{"compound": "Ba₃AlAs₃", "space_group": "Cmce", "system": "+1.5% shear strain between [010] and [001]", "method": "PBE", "electron effective mass [m0]": 0.67}
{"compound": "Li2TaNbO6", "space_group": "Pmm2", "method": "SevenNet-l3i5 (machine-learned potential)", "G_VRH [GPa]": 56.84, "E_VRH [GPa]": 146.7, "Poisson's ratio from the Hill-averaged bulk and shear moduli": 0.291, "polycrystalline P-wave velocity [km/s]": 6.252, "vt (polycrystal) [km/s]": 3.397, "elastic-constant Debye temperature TD [K]": 480.7}
{"compound": "LiBSTe", "space_group": "Pmm2", "method": "PBE+D3(BJ)", "remark": "doubtful: it includes the strain energy of another functional's geometry", "enthalpy of formation [eV atom⁻¹]": -0.38}
{"compound": "InPd₆Au", "space_group": "P4/mmm", "method": "rVV10", "remark": "doubtful: it includes the strain energy of another functional's geometry", "enthalpy of formation [eV atom⁻¹]": -0.18}
{"compound": "LiZnN", "space_group": "P-43m", "method": "SCAN", "remark": "doubtful: it includes the strain energy of another functional's geometry", "relative energy E_rel (reference: F-43m ordering) [meV atom⁻¹]": 69.42}
{"compound": "δ-WN", "space_group": "P-6m2", "method": "r2SCAN", "electronic density of states near the Fermi level (within about 0.2 eV) [states/eV per atom]": 0.512, "average vF [10⁵ m/s]": 7.109}
{"compound": "ordered Nb₀.₂₅Ta₀.₇₅O₂", "space_group": "Immm", "method": "PBE", "electronic density of states near the Fermi level (within about 0.4 eV) [states/eV per atom]": 0.410}
{"compound": "Pb₃SnTi₂O₉", "space_group": "P4/mmm", "method": "PBE", "hole effective mass mh* harmonically averaged over directions [m0]": 0.467}
{"compound": "TaPI", "space_group": "P3m1", "method": "PBE+D3(BJ)", "volume [Å³ per atom]": 22.2}
{"compound": "PtAuIn₂Ge₂", "space_group": "R-3m", "system": "+0.8% uniaxial strain along [11-20]", "method": "PBE", "volume [Å³ per atom]": 22.0}
{"compound": "Ge2SiN4", "space_group": "P21/m", "method": "PBE", "lattice constant a [Å]": 7.938, "cell parameter along the b axis [Å]": 3.045, "c-axis length [Å]": 7.970, "calculated density [g/cm³]": 4.547, "mean nearest-neighbour distance [Å]": 1.788, "conventional-cell β [degrees]": 119.6}
{"compound": "InS", "space_group": "Fm-3m", "method": "SCAN", "remark": "doubtful: it includes the strain energy of another functional's geometry", "enthalpy of formation [eV atom⁻¹]": -0.51, "lab value": "InS (Pnnm): formation enthalpy -138.1 kJ/mol, or -0.7157 eV/atom (298.15 K)"}
{"compound": "LiZnPO₄", "space_group": "I-4", "system": "+2% uniaxial strain along [001], other dimensions held", "method": "PBE", "electron effective mass [m0]": 0.53}
{"compound": "hexagonal La2O2S", "space_group": "P-3m1", "system": "+1.5% biaxial strain in the (0001) plane", "method": "GW (G0W0@PBE)", "calculated electronic band gap [eV]": 5.02}
{"compound": "ordered InSb₀.₂₅P₀.₇₅", "space_group": "P-43m", "system": "+1.6% biaxial strain in the (001) plane", "method": "LDA", "remark": "without LO-TO splitting", "highest phonon wavenumber at q = 0 (without LO–TO splitting) [1/cm]": 299}
{"compound": "SnZnPCl", "system": "two-dimensional (2D) nanosheet", "method": "PBEsol", "remark": "doubtful: it includes the strain energy of another functional's geometry", "enthalpy of formation [eV atom⁻¹]": -0.08}